DFT results

spinel CdCr2O4 (space group Fd-3m) | r2SCAN+U | E_f -2.12 eV/atom
Cd3Hg2TeSe4 (space group Imm2) | r2SCAN+rVV10 | E_f -0.48 eV/atom
InAsTe3 (space group P21/c) | r2SCAN meta-GGA | V/N 35.1 Å³/atom
Mg4Cu (space group I4/m) | OFR2 | crystal density 2.81 g/cm^3